Simulation summary

B2 In1 P3 (space group P63/m, hexagonal) / rVV10 / E_form: 0.16 eV per atom
Cl6 Mg2 Mn1 (space group C2/m, monoclinic), nonmagnetic calculation / r2SCAN+rVV10 / V/N: 20.7 Å3/atom